First-principles data

zircon-type ytterbium arsenate, -3% uniaxial strain along [001] by r²SCAN (remark: 4f levels left out) => hole eff. mass (directional harmonic avg.) 2.624 m₀, energy difference ΔE with respect to the unstrained lattice 11.35 meV atom⁻¹, uniaxial tensile stress (negative in compression) -9.597 GPa
carbon dioxide (CO<sub>2</sub>) (space group Pbcn) by rVV10 (remark: doubtful) => hole eff. mass (directional harmonic avg.) 2.890 m₀
C<sub>6</sub>H<sub>4</sub>N<sub>2</sub>O (space group P2<sub>1</sub>/c), at 1 GPa by r2SCAN+D3(BJ) (remark: doubtful) => hole eff. mass (directional harmonic avg.) 3.892 m₀
ordered GaTa<sub>0.25</sub>Nb<sub>0.75</sub>O<sub>4</sub> (space group C2) by GGA-PBEsol (remark: doubtful) => hole eff. mass (directional harmonic avg.) 2.091 m₀
Cd3PbS3Se (space group Amm2) by LDA => hole eff. mass (directional harmonic avg.) 0.864 m₀
ordered Mg<sub>0.6</sub>Hg<sub>0.4</sub>Se (space group R3m) by r²SCAN => hole eff. mass (directional harmonic avg.) 0.217 m₀
SrNa2SiTe4 (space group I222) by SOGGA => hole eff. mass (directional harmonic avg.) 0.662 m₀
RbNaZn<sub>3</sub>O<sub>4</sub> (space group Cm) by EV93 (remark: doubtful) => hole eff. mass (directional harmonic avg.) 1.410 m₀
PbCd4Se5 (space group Imm2), -4.5% uniaxial strain along [001] by mBJ (remark: doubtful) => hole eff. mass (directional harmonic avg.) 2.880 m₀
In<sub>4</sub>SnS<sub>4</sub> (space group Pa-3) by BEEF-vdW => hole eff. mass (directional harmonic avg.) 0.513 m₀
NaInCr<sub>2</sub>O<sub>8</sub> (space group C2/m) by r²SCAN (remark: doubtful) => hole eff. mass (directional harmonic avg.) 1.990 m₀
ordered ScTa<sub>0.5</sub>Nb<sub>0.5</sub>O<sub>4</sub> (space group Pnc2), +2.4% biaxial strain in the (001) plane by r²SCAN => hole eff. mass (directional harmonic avg.) 2.243 m₀, energy difference ΔE with respect to the unstrained lattice 14.22 meV atom⁻¹, average in-plane normal stress (+ tensile, − compressive) 8.298 GPa
K<sub>2</sub>SF<sub>2</sub>Cl<sub>4</sub> (space group I4/mmm) by WC => hole eff. mass (directional harmonic avg.) 1.826 m₀
C<sub>4</sub>H<sub>5</sub>BrClN<sub>3</sub> (space group P-1), +4.5% biaxial strain in the (001) plane, other dimensions held by r2SCAN+D3(BJ) (remark: doubtful) => hole eff. mass (directional harmonic avg.) 2.525 m₀
strontium nickelate (SrNiO<sub>3</sub>) (space group P6<sub>3</sub>mc), -2.25% biaxial strain in the (11-20) plane, other dimensions held by WC (remark: doubtful) => hole eff. mass (directional harmonic avg.) 3.219 m₀
tetraphosphorus nonasulfide (P<sub>4</sub>S<sub>9</sub>) (space group P2<sub>1</sub>/c), -2% uniaxial strain along [100] by r2SCAN+D4 (remark: doubtful) => hole eff. mass (directional harmonic avg.) 2.364 m₀
BPH5Br (space group Cmc21) by r2SCAN+D3(BJ) (remark: doubtful) => hole eff. mass (directional harmonic avg.) 3.049 m₀
InSbSe (space group Cm) by r2SCAN+rVV10 => hole eff. mass (directional harmonic avg.) 0.577 m₀
K<sub>2</sub>CdSnI<sub>6</sub> (space group R3) by r2SCAN+D3(BJ) => hole eff. mass (directional harmonic avg.) 0.743 m₀
BeZn<sub>2</sub>SeTe<sub>2</sub> (space group Imm2) by r²SCAN (remark: doubtful) => hole eff. mass (directional harmonic avg.) 0.296 m₀
yttrium oxychloride (YOCl) (space group Pmmn) by MGGAC => hole eff. mass (directional harmonic avg.) 1.829 m₀
Mg<sub>7</sub>Se<sub>5</sub>Te<sub>2</sub> (space group R3m), +2% uniaxial strain along [11-20] by SCAN => hole eff. mass (directional harmonic avg.) 0.551 m₀
Pb<sub>7</sub>STe<sub>6</sub> (space group C2/m), +0.5% biaxial strain in the (001) plane by r²SCAN (remark: doubtful) => hole eff. mass (directional harmonic avg.) 0.144 m₀
LaCN2Cl (space group P21/m), -1.2% biaxial strain in the (001) plane by revTPSS (remark: doubtful) => hole eff. mass (directional harmonic avg.) 0.906 m₀